Simulation summary

When the removal of one surface atom as SiBr4(g) on initially clean Si(100)-p(2×2) with buckled dimers after adsorption of 6.8 HBr molecules per nm² (1.18 nm^2 surface supercell) is calculated with HSE06//r2SCAN+rVV10 (remark: not checked against measurements; a rebuilt layer, which a real surface needn't reach; an upper bound), the energy required for removal at the least strongly held site found, any ligands being taken from the surface is 2.12 eV.
We ran RPBE//r2SCAN+rVV10 on the removal of one surface atom as NO(g) on initially clean ZrN(100) after adsorption of 4.8 O atoms per nm² (0.84 nm^2 surface supercell) (remark: not checked against measurements; a rebuilt layer, which a real surface needn't reach; an upper bound) and found that its energy required for removal at the least strongly held site found, any ligands being taken from the surface is 9.50 eV.
We ran HSE06//r2SCAN+rVV10 on the removal of one surface atom as H2O(g) on initially clean m-ZrO2(001) with 5.6 HBr/nm² adsorbed (rearranged structure) (1.07 nm^2 surface supercell) (remark: not checked against measurements; a rebuilt layer, which a real surface needn't reach; an upper bound) and found that its energy required for removal at the least strongly held site found, any ligands being taken from the surface is 1.15 eV.
We ran RPBE//r2SCAN+rVV10 on the removal of one surface atom as GeO(g) on Ge(111), with one Cl on each top Ge atom, after adsorbing 2.4 O per nm² (1.25 nm² cell) (remark: not checked against measurements; a rebuilt layer, which a real surface needn't reach; an upper bound) and found that its energy required for removal at the least strongly held site found, any ligands being taken from the surface is 0.84 eV.